Computed values

Within hybrid DFT (HSE06), a regular Si-Si bond with added NH near the interface of SiO2 on Si(001) (model 2) (1.9 angstroms inside the silicon from interface 1) (remark: one site in one model; a lower structure may be missing; not checked against measurements) is found to have a passivation reaction energy (negative if exothermic) exchanging atoms with N2 molecules and H2 molecules (Fermi level at mid-gap of Si) of -1.79 eV and a passivation reaction energy (negative if exothermic) from NH3, releasing H2 (Fermi level at mid-gap of Si) of -0.68 eV.